Calculated properties

BaNbSb2O8 (P-3m1) by DFT-r2SCAN → calculated VBM–CBM gap 0.0 eV
GdNiO2 (P4/mmm) by TASK → calculated VBM–CBM gap 0.0 eV
B2 CoSi, [001] axis strained uniaxially by +1.6% by rSCAN → calculated VBM–CBM gap 0.0 eV
Rb2KRuF6 (Fm-3m) by DFT-PBEsol → calculated VBM–CBM gap 0.0 eV
C22H24S2 (P-1) by vdW-DF3-opt1 → calculated VBM–CBM gap 2.7 eV
Cl (Cmce) by HSE06+D3 → calculated VBM–CBM gap 4.4 eV
Co7Pd (Imm2) by DFT-r2SCAN → calculated VBM–CBM gap 0.0 eV
Sr2SnS3 (C2/m) by DFT-HSE06 → calculated VBM–CBM gap 2.7 eV
Mg2Sn2PAs3 (Cc) by DFT-PBEsol → calculated VBM–CBM gap 0.0 eV
Co2BiO6 (P-31m) by r²SCAN-L → calculated VBM–CBM gap 0.0 eV
Ba2PbSe4 (I4/mmm) by DFT-PBEsol → calculated VBM–CBM gap 0.0 eV
Cd6HfO8 (Fm-3m), at 2 gigapascals by HSE12s → calculated VBM–CBM gap 1.9 eV
Zn3Al4Ga (R-3m), +3.6% shear strain between [1-100] and [11-20] by DFT-HSE06 → calculated VBM–CBM gap 0.0 eV
BaLuCuS2Te (Cmcm) by DFT-HSE06 → calculated VBM–CBM gap 1.2 eV
CoAuCuBi3 (P-3m1), -2.4% isotropic strain within the (11-20) plane by HLE17 → calculated VBM–CBM gap 0.0 eV
MoMn2Al5 (I4/mmm), [100] axis strained uniaxially by -1.5% by DFT-HSE06 → calculated VBM–CBM gap 0.0 eV